When Ni3MgCaO8 (Cm) is calculated with r2SCAN, the formation energy referenced to the C2/m phases of Ca2Ni3O8 and Mg2Ni3O8 is 22.34 meV/atom.